First-principles data

## AuMg2LaGe (space group I4mm, #107)
DFT-r2SCAN results
electric field gradient Vzz at La: 9.91 ×10²¹ V/m²
(Vxx − Vyy)/Vzz at the La site: 0.00
modulus of the lanthanum nuclear quadrupole coupling e²Qq/h: 49.4 MHz
highest NQR transition frequency for La: 10.6 MHz
electric field gradient Vzz at Mg: 0.97 ×10²¹ V/m²
(Vxx − Vyy)/Vzz at the Mg site: 0.32

## NpNa5O6 (space group C2/m, #12)
DFT-r2SCAN results
electric field gradient Vzz at Np: 13.1 ×10²¹ V/m²
(Vxx − Vyy)/Vzz at the Np site: 0.53